Calculated properties

PBEsol gives the (1 1 0) face of TiN (titanium mononitride) (4.5 Å thin film) a mean nearest-neighbour (NN) spacing of 2.043 angstrom, a vertical distance between the film's topmost and bottommost nuclei of 2.932 angstrom and a closest atom–atom distance of 1.997 angstrom.
PBE predicts that the (1 0 0) face of SrFe2As2 (Sr-122) (space group I4/mmm) (7.9 Å thin film) (remark: doubtful) has a surface formation energy of 1.0 J/m^2.
MACE-MPA-0 (machine-learned potential) predicts that NaTaO3 (space group R3c) has a maximum zone-centre vibrational frequency of the computational cell of 928.5 cm⁻¹.
optB88-vdW gives a sheet of GaIn3Se4 (space group Pm) (2L) a directionally averaged hole effective mass (harmonic mean) of 2.010 m_0.
PBEsol gives a Si3C2Ge(1 0 0) slab (space group I-4m2) (8.1 Å thin film) a surface formation energy of 1.3 J/m^2.
HSE06@PBE predicts that a (001) film of LiF (about 10 Å thick, with Na for the outermost Li) has an ionization potential (IP) of 8.2 eV.
PBE gives YInH6O6 (space group P-6) (remark: doubtful: it includes the strain energy of another functional's geometry) an enthalpy of mixing ΔH_mix from the P63/m end members YH3O3 and InH3O3 of 23.44 meV/atom.
PBE+D3(BJ) predicts that a sheet of SbTaSe4 (space group Cm) (2L) has an average DOS within approximately ±0.2 eV of the Fermi level of 0.302 states/eV per atom.
PBEsol predicts that Ga3AsSbP (space group Cm) has an enthalpy of mixing ΔH_mix from the Cmc21 end members Ga3AsSb2 and Ga3AsP2 of 21.91 meV/atom.
PBE gives the (11-20) surface of PbSnSSe (space group R3m) (4.3 Å film) a surface formation energy of 0.1 J/m^2.
PBE predicts that a neutral native platinum interstitial in Al3Pt2 (space group P-3m1) (30-atom supercell, Al-rich conditions) (remark: doubtful: it includes the strain energy of another functional's geometry) has an E_form of 2.4 eV.
PBE+D3(BJ) predicts that a vanadium dopant on a tungsten site in WNbSe4 (space group P-3m1) (sublattice concentration 1/6) has a unit-cell parameter a of 3.349 angstrom, a c-axis length of 25.28 angstrom, a mean distance between the dopant and its 6 nearest neighbours of 2.500 angstrom and a change in cell volume per atom of -0.317 %.
MACE-MPA-0 (machine-learned potential) gives CuAgBaO2 (space group C2/c) a bulk modulus of 51 GPa.
PBE predicts that a gamma-molybdenum monocarbide(11-20) slab (space group P-6m2) (5.8 Å thin film) has an E_vac − EF of 3.9 eV. In experiments on MoC (phase not stated), the work function is 3.8 eV.
PBE predicts that a neutral Ru vacancy in ZrRuO4 (space group Cmmm) (24-atom cell, from the pure elements) has an E_form of 3.8 eV.
PBEsol gives In2GaAlN4 (space group I-4) a computed max. energy gap near EF of 0.820 eV and a computed gap between the highest occupied and lowest unoccupied levels of 0.820 eV.
PET-OMAD-S (machine-learned potential) predicts that a sheet of Si2Se3S has a formation energy per atom of -0.5 eV per atom.
LDA predicts that MnGa2S4 (manganese thiogallate) (space group R3m) has an average DOS within approximately ±0.2 eV of the Fermi level of 0.251 states/eV per atom, a spin polarisation in the vicinity of the Fermi level of 11.51 % and a largest atomic spin magnetic moment of 4.274 μ_B.
PBEsol predicts that the (11-20) surface of AgCrTe2 (space group P-3m1) (6.3 Å film) has an E_vac − EF of 4.8 eV.
PBE gives AlGa5As6 (space group Cm) a cell volume per atom of 24 Å³ per atom.
PBEsol predicts that Cd4Se3S (space group P-43m) (remark: doubtful) has a total (electronic + ionic) dielectric constant of 12.
r2SCAN gives a δ-titanium dihydride(1 1 0) slab (space group Fm-3m) (6.2 Å thin film) (remark: doubtful: it includes the strain energy of another functional's geometry) a surface formation energy of 1.8 J/m^2.
PBE+D3(BJ) gives a sheet of 2H-WSSe (space group P63mc) (2 layers) a cleaving energy of 0.6 J/m^2.
PBEsol predicts that the (010) surface of Ga2Al3P5 (space group Cm) (5.8 Å film) has a surface formation energy of 1.0 J/m^2.